DFT results

According to r²SCAN, CoGaV3Se8 in R3m has a formation energy of -0.80 eV atom⁻¹.